Q: What does r2SCAN meta-GGA give for Y<sub>3</sub>LuO<sub>6</sub> [Cm]?
A: The mean distance from Y to its 7 nearest neighbours is 2.365 Å and the mean distance from Lu to its 7 nearest neighbours is 2.346 Å.

Q: What does DFT (PBE) give for lanthanum yttrium oxide (LaYO<sub>3</sub>) [P2<sub>1</sub>/m]?
A: The mean distance from Y to its 7 nearest neighbours is 2.398 Å.